Calculations on C28H20N4O10 (space group P-1, No. 2) with r2SCAN+rVV10 shifted to the HSE06 gap yield a refractive index extrapolated to infinite wavelength of 2.03, a high-frequency dielectric constant of 4.13, an index of refraction at 589 nm of 2.25, a zero-frequency electronic birefringence Δn(0) of 0.819, a birefringence Δn at 589 nm of 1.362 and a direct absorption edge (α = 1 μm⁻¹) of 1.60 eV.
Calculations on Sr2Ir4GeSb3 (space group P-4m2, No. 115) with r2SCAN yield a ρλ product along the least favorable axis of 133 ×10⁻¹⁶ Ω m².
With r2SCAN, we obtain for MgMnPdAu (space group F-43m, No. 216) a Mn 3d orbital occupancy per atom of 5.4, a barycentre of the filled part of the Mn 3d band referenced to the Fermi energy of -3.50 eV, a Pd 4d orbital occupancy per atom of 9.6, a barycentre of the filled part of the Pd 4d band referenced to the Fermi energy of -3.09 eV, an Au 5d orbital occupancy per atom of 9.7 and a barycentre of the filled part of the Au 5d band referenced to the Fermi energy of -5.29 eV.
With r2SCAN, we obtain for VW2Mo3 (space group Cmmm, No. 65) a volume of 15.3 Å³/atom.